Calculated properties

formula & symmetry & system & theory & mean atomic volume [Å3/atom] \\
\hline
Sr2In2AlPb & P3m1 & +1.2% uniaxial strain along [1-100] & DFT-LDA & 28 \\